* Sc2Ni4GaGe3 (space group P-4m2), Cd substituting for Ga, 1 in 4: GAM (remark: doubtful: it includes the strain energy of another functional's geometry) ΔE_sub 1.74 eV
* BSe (space group No. 164): DFT-LDA average electron effective mass 0.33 mₑ
* Y2C3N6 (space group R-3c), Sr substituting for Y, 1 in 8: r2SCAN meta-GGA total magnetic moment per cell 1 μB, max. atomic spin moment m_s 0.051 μB
* MgSn3Zn2O6 (space group Pmm2), neutral Mg interstitial, 24-atom cell: rev-vdW-DF2 computed largest spacing between adjacent energy levels near the Fermi level 0.232 eV, computed E_LUMO − E_HOMO 0.232 eV
* KCl3(001) surface (space group No. 2), 7.6 Å thick layer: HSE06 hybrid DFT valence band maximum below the vacuum level 7.86 eV
* InGaAlSb3(010) surface (space group No. 38), 8.7 Å thick layer: TM work function 4.39 eV
* Cu4Al3(11-20) surface (space group No. 160), 4.1 Å thick layer: r2SCAN meta-GGA work function 4.42 eV
* Ca2CoC (space group I-42d), Ba substituting for Ca, 1 in 12: GGA-PBEsol density of electronic states g(E) within roughly 0.4 eV on either side of the Fermi level 0.613 states/eV per atom